Calculated properties

Task: estimate the GGA-PBEsol result for NiW3Mo2 in Amm2, no. 38 (pressure: 8 GPa) (remark: doubtful: the cells may differ in a second way, such as a distortion that only some of them made, so their differences needn't come from the stated change).
Answer: average Mo-site bond length (12 nearest neighbors) 2.796 angstrom